{"compound": "a shorted capacitor of polar (Pca21) ZrO2 (111) between Ru(0001) electrodes", "system": "6 cation planes thick, hcp Ru strained to fit the film, abrupt single-domain model, polarization counted from cubic fluorite, with 1/2 N added for each outermost cation at its top interface, polarized away from the top interface, at the interface that the polarization points toward", "method": "r2SCAN+rVV10", "remark": "not checked against measurements", "areal density of O(film)–Ru(electrode) contacts [per nm²]": 6.6, "shortest O(film)–Ru(electrode) distance [Å]": 2.03, "average O(film)–Ru(electrode) contact distance [Å]": 2.08, "areal density of Zr(film)–Ru(electrode) contacts [per nm²]": 30.6, "shortest Zr(film)–Ru(electrode) distance [Å]": 2.97, "average Zr(film)–Ru(electrode) contact distance [Å]": 3.37}
{"compound": "tetragonal PbTiO3(001) film (space group P4mm) between two short-circuited RuO2-terminated SrRuO3(001) electrodes", "system": "17 cation planes thick, ending in PbO, cubic perovskite SrRuO3 strained to fit the film, abrupt single-domain model, with La in place of all the outermost cations at its top interface, polarized away from the top interface, reached by spontaneous reversal from the opposite polarity, at the interface that the polarization points toward", "method": "r2SCAN+rVV10", "remark": "not checked against measurements; the film reconstructed here", "areal density of O(film)–Ru(electrode) contacts [per nm²]": 6.6, "shortest O(film)–Ru(electrode) distance [Å]": 2.13, "average O(film)–Ru(electrode) contact distance [Å]": 2.13, "areal density of Pb(film)–O(electrode) contacts [per nm²]": 26.6, "shortest Pb(film)–O(electrode) distance [Å]": 2.53, "average Pb(film)–O(electrode) contact distance [Å]": 2.53}
{"compound": "ferroelectric Pca2_1 Hf0.5Zr0.5O2(111) film sandwiched between Ru(0001) electrodes under short-circuit conditions", "system": "6 cation planes thick, ordered alloy, hcp Ru strained to fit the film, abrupt single-domain model, polarization counted from cubic fluorite, with Sr in place of all the outermost cations and 1 O removed for each outermost cation at its top interface, polarized toward the top interface, at the interface that the polarization points toward", "method": "r2SCAN+rVV10", "remark": "not checked against measurements; the film reconstructed here", "areal density of O(film)–Ru(electrode) contacts [per nm²]": 2.2, "shortest O(film)–Ru(electrode) distance [Å]": 2.02, "average O(film)–Ru(electrode) contact distance [Å]": 2.02, "areal density of Sr(film)–Ru(electrode) contacts [per nm²]": 30.9, "shortest Sr(film)–Ru(electrode) distance [Å]": 3.04, "average Sr(film)–Ru(electrode) contact distance [Å]": 3.63}